MoSi2(10-11) surface reaction MoF2* → MoF* + F* (hexagonal crystal structure, Si-terminated slab) | harmonic transition-state theory on rev-vdW-DF2 (remark: this method missed its lab check on barriers; the saddle has no imaginary mode on a rigid slab; the surface itself rearranges; the saddle is mainly another motion than the bond's breaking) | log10 of the forward rate constant in s⁻¹ (200 °C): 8.3 | log10 of the forward rate constant in s⁻¹ (300 °C): 9.1 | log10 of the forward rate constant in s⁻¹ (400 °C): 9.6 | log10 of the backward rate constant in s⁻¹ (300 °C, per site at unit coverages): 4.5
splitting of chemisorbed CH3CH into adsorbed CH3C and a hydrogen adatom on Si-terminated C54-type TiSi2(111) | harmonic transition-state theory on optB88-vdW//rev-vdW-DF2 (remark: the same calculation in rev-vdW-DF2 missed its lab check on barriers) | log10 of the forward rate constant in s⁻¹ (200 °C): 7.6 | log10 of the forward rate constant in s⁻¹ (300 °C): 8.6 | log10 of the forward rate constant in s⁻¹ (400 °C): 9.3 | log10 of the backward rate constant in s⁻¹ (300 °C, per site at unit coverages): 8.5
reaction cyclo[C(CH(CH3)2)CHCH2C(CH3)CHCH]* → cymene* + H* on Ru(10-11), cymene: p-cymene | harmonic transition-state theory on r2SCAN+rVV10//rev-vdW-DF2 (remark: the same calculation in rev-vdW-DF2 missed its lab check on barriers; the saddle is mainly another motion than the bond's breaking) | log10 of the forward rate constant in s⁻¹ (200 °C): 8.9 | log10 of the forward rate constant in s⁻¹ (300 °C): 9.6 | log10 of the forward rate constant in s⁻¹ (400 °C): 10.1 | log10 of the backward rate constant in s⁻¹ (300 °C, per site at unit coverages): 0.5
CH3CH2CH2* dissociation to CH3CHCH2* + H* over the Ru/Si-terminated CsCl-type RuSi(110) slab | harmonic transition-state theory on r2SCAN+rVV10//rev-vdW-DF2 (remark: the same calculation in rev-vdW-DF2 missed its lab check on barriers) | log10 of the forward rate constant in s⁻¹ (200 °C): 6.1 | log10 of the forward rate constant in s⁻¹ (300 °C): 7.3 | log10 of the forward rate constant in s⁻¹ (400 °C): 8.2 | log10 of the backward rate constant in s⁻¹ (300 °C, per site at unit coverages): 5.7
loss of one F atom from adsorbed MoO2F to the Mo(110) surface, leaving MoO2* and F* | harmonic transition-state theory on rev-vdW-DF2 (remark: this method missed its lab check on barriers) | log10 of the forward rate constant in s⁻¹ (200 °C): 5.1 | log10 of the forward rate constant in s⁻¹ (300 °C): 6.3 | log10 of the forward rate constant in s⁻¹ (400 °C): 7.1 | log10 of the backward rate constant in s⁻¹ (300 °C, per site at unit coverages): 7.7
the reaction cyclo[CH(SiH)CHCHCHCH]* → (Cp)* + SiH* on Si-terminated NbSi2(10-12) | harmonic transition-state theory on r2SCAN+rVV10//rev-vdW-DF2 (remark: the same calculation in rev-vdW-DF2 missed its lab check on barriers) | log10 of the forward rate constant in s⁻¹ (200 °C): 8.8 | log10 of the forward rate constant in s⁻¹ (300 °C): 9.8 | log10 of the forward rate constant in s⁻¹ (400 °C): 10.5 | log10 of the backward rate constant in s⁻¹ (300 °C, per site at unit coverages): 6.4
the reaction Ir(CH3C(O)CC(CH3)O)(CO)2* → Ir(CO)2* + CH3C(O)CC(CH3)O* on Ir(111) | harmonic transition-state theory on r2SCAN+rVV10//rev-vdW-DF2 (remark: the same calculation in rev-vdW-DF2 missed its lab check on barriers) | log10 of the forward rate constant in s⁻¹ (200 °C): 8.4 | log10 of the forward rate constant in s⁻¹ (300 °C): 9.3 | log10 of the forward rate constant in s⁻¹ (400 °C): 10.0 | log10 of the backward rate constant in s⁻¹ (300 °C, per site at unit coverages): 9.3
Mo(NH3)Cl4* dissociation to MoCl4* + NH3* on β-Mo2N(001) (Mo/N termination) | harmonic transition-state theory on optB88-vdW//rev-vdW-DF2 (remark: the same calculation in rev-vdW-DF2 missed its lab check on barriers; only an estimate, as no saddle converged) | log10 of the forward rate constant in s⁻¹ (200 °C): 3.1 | log10 of the forward rate constant in s⁻¹ (300 °C): 5.2 | log10 of the forward rate constant in s⁻¹ (400 °C): 6.7
the reaction Hf(NH3)Cl4* → Hf(HCl)(NH2)Cl3* on Hf/N-terminated HfN(100) | harmonic transition-state theory on rev-vdW-DF2 (remark: this method missed its lab check on barriers; the program warned about an electronic state) | log10 of the forward rate constant in s⁻¹ (200 °C): -3.4 | log10 of the forward rate constant in s⁻¹ (300 °C): -0.6 | log10 of the forward rate constant in s⁻¹ (400 °C): 1.3 | log10 of the backward rate constant in s⁻¹ (300 °C): 11.5
elementary step SiH4* + Br* → SiH3* + HBr* on TiSi(210) with Si termination (b < c < a setting) | harmonic transition-state theory on RPBE//rev-vdW-DF2 (remark: only an estimate, as no saddle converged) | log10 of the forward rate constant in s⁻¹ (200 °C, per site at unit coverages): -0.7 | log10 of the forward rate constant in s⁻¹ (300 °C, per site at unit coverages): 1.9 | log10 of the forward rate constant in s⁻¹ (400 °C, per site at unit coverages): 3.8 | log10 of the backward rate constant in s⁻¹ (300 °C, per site at unit coverages): 11.4
the reaction CH2CH* → CH2* + CH* on Ni-terminated δ-Ni2Si(100) (axes b < a < c) | harmonic transition-state theory on optB88-vdW//rev-vdW-DF2 (remark: the same calculation in rev-vdW-DF2 missed its lab check on barriers) | log10 of the forward rate constant in s⁻¹ (200 °C): -1.1 | log10 of the forward rate constant in s⁻¹ (300 °C): 1.3 | log10 of the forward rate constant in s⁻¹ (400 °C): 3.1 | log10 of the backward rate constant in s⁻¹ (300 °C, per site at unit coverages): 7.9
CH2NCCH(ads) → CH2NCC(ads) + H(ads) on NiSi(111) with mixed Ni/Si termination | harmonic transition-state theory on RPBE//rev-vdW-DF2 (remark: the surface itself rearranges; the barrier may be too low, as DFT didn't follow the whole path) | log10 of the forward rate constant in s⁻¹ (200 °C): -3.8 | log10 of the forward rate constant in s⁻¹ (300 °C): -0.8 | log10 of the forward rate constant in s⁻¹ (400 °C): 1.3 | log10 of the backward rate constant in s⁻¹ (300 °C, per site at unit coverages): 3.9 | log10 of the reaction probability per collision from the gas (300 °C): 0.0
O-O bond scission in adsorbed O2 to give 2 O* on Rh(111) precovered by 6.0 O nm⁻², supercell area of 1.01 nm² | harmonic transition-state theory on rev-vdW-DF2 (remark: this method missed its lab check on clean surfaces' barriers) | log10 of the forward rate constant in s⁻¹ (200 °C): 8.7 | log10 of the forward rate constant in s⁻¹ (300 °C): 9.5 | log10 of the forward rate constant in s⁻¹ (400 °C): 10.0 | log10 of the backward rate constant in s⁻¹ (300 °C, per site at unit coverages): -7.4
the reaction CH4* → CH3* + H* on Al-terminated θ-CuAl2(001) precovered with 4.1 CH3 per nm², 1.46 nm² cell | harmonic transition-state theory on optB88-vdW//rev-vdW-DF2 (remark: the same calculation in rev-vdW-DF2 missed its lab check on clean surfaces' barriers; the surface itself rearranges) | log10 of the forward rate constant in s⁻¹ (200 °C): -4.8 | log10 of the forward rate constant in s⁻¹ (300 °C): -2.2 | log10 of the forward rate constant in s⁻¹ (400 °C): -0.3 | log10 of the backward rate constant in s⁻¹ (300 °C, per site at unit coverages): 1.1 | log10 of the reaction probability per collision from the gas (300 °C, if the layer doesn't block it): -12.4
SiI(CH3)3* fragmentation step giving SiI(CH3)2* + CH3* on an Cu(111) slab | harmonic transition-state theory on optB88-vdW//rev-vdW-DF2 (remark: the same calculation in rev-vdW-DF2 missed its lab check on barriers; only an estimate, as no saddle converged) | log10 of the forward rate constant in s⁻¹ (200 °C): 0.0 | log10 of the forward rate constant in s⁻¹ (300 °C): 2.0 | log10 of the forward rate constant in s⁻¹ (400 °C): 3.4 | log10 of the reaction probability per collision from the gas (300 °C): -7.7
surface reaction Ta(NH2)(HI)I3* → Ta(NH2)I3* + HI* on the N termination of ε-phase TaN(10-11) | harmonic transition-state theory on r2SCAN+rVV10//rev-vdW-DF2 (remark: the same calculation in rev-vdW-DF2 missed its lab check on barriers; further bonds break past the saddle) | log10 of the forward rate constant in s⁻¹ (200 °C): 10.1 | log10 of the forward rate constant in s⁻¹ (300 °C): 10.5 | log10 of the forward rate constant in s⁻¹ (400 °C): 10.8 | log10 of the backward rate constant in s⁻¹ (300 °C, per site at unit coverages): -0.3